Simulation summary

N vacancy plus F close to the interface between Si3N4 and a polar face of Al0.25Ga0.75N, 1.2 Å into the amorphous Si3N4 from interface 1, the metal face, (0001), of Al0.25Ga0.75N against Si3N4; TASK (remark: one site in one model; a metastable level in HSE06; the same calculation in HSE06 missed its lab check); +2/+1 CTL relative to the Al0.25Ga0.75N VBM 2.59 eV; +1/0 CTL relative to the Al0.25Ga0.75N VBM 1.80 eV